First-principles data

crystal & symmetry & case & functional & mass-weighted lattice relaxation ΔQ between the -1 and -2 charge states [amu^½ Å] & largest atomic displacement between the -1 and -2 charge states [Å] \\
\hline
monoclinic HfO2 & P21/c & complex of magnesium at the hafnium position and a missing oxygen atom, on the O site with 3 Hf neighbours at a mean 2.08 Å, net spin 1 μB at charge -1 and 0 μB at charge -2, in a metastable form at charge -2 & r2SCAN meta-GGA & 2.76 & 0.15 \\